Task: estimate the r2SCAN+rVV10 result for tetragonal In₃AsSe₂ (space group I4/mmm).
Answer: shear modulus 32 GPa and Young's modulus 82 GPa

Q: What does HSE06 with spin-orbit coupling where it matters, at 300 K give for monoclinic Sb₄Te₃Se₃ (space group Cm)?
A: The density-of-states mass of the holes in HSE06 is 0.29 mₑ.

Task: estimate the anisotropic Eliashberg theory in r2SCAN result for orthorhombic Nd₂Zn₂Ga₃ (space group Cmcm).
Answer: superconducting temperature by anisotropic Eliashberg theory in r2SCAN, with any correction for spin-orbit coupling 0.1 K

Task: estimate the r²SCAN result for a (213̄0)-oriented surface of hexagonal Nb₂Fe₃Co (space group P6₃/mmc).
Answer: work function 4.2 eV

Task: estimate the HSE06+D3 result for trigonal Bi₄In₂Se₉ (space group P3̄c1).
Answer: net magnetic moment 0.0 μB/atom

Task: estimate the Boltzmann equation in r2SCAN+rVV10 result for chalcopyrite magnesium silicon arsenide (space group I4̄2d).
Answer: share of the lattice thermal conductivity that is tunnelling between modes at 300 K by the Boltzmann equation in r2SCAN 0.65 %, ratio of the best direction's lattice thermal conductivity to the worst's at 300 K by the Boltzmann equation in r2SCAN 1.01, lattice thermal conductivity in its worst direction at 300 K by the Boltzmann equation in r2SCAN 19.69 W/(m K), mean width of the phonons, as a share of their frequency, at 300 K by the Boltzmann equation in r2SCAN 0.54 % and mean lattice thermal conductivity at 300 K by the Boltzmann equation in r2SCAN 19.75 W/(m K)

Q: What does HSE06+D3 give for triclinic SrWN₃ (space group P1)?
A: The formation energy is -0.7 eV/atom.

Q: What does r2SCAN+U give for spinel Cu₂GeO₄ (remark: without scattering by spins)?
A: The lattice thermal conductivity along a at 300 K by the Boltzmann equation in r2SCAN+U is 25.51 W/(m K), the lattice thermal conductivity along b at 300 K by the Boltzmann equation in r2SCAN+U is 25.51 W/(m K), the lattice thermal conductivity along c at 300 K by the Boltzmann equation in r2SCAN+U is 6.47 W/(m K), the lattice thermal conductivity in its best direction at 300 K by the Boltzmann equation in r2SCAN+U is 25.51 W/(m K) and the mean lattice thermal conductivity with one isotope of each element at 300 K by the Boltzmann equation in r2SCAN+U is 19.51 W/(m K).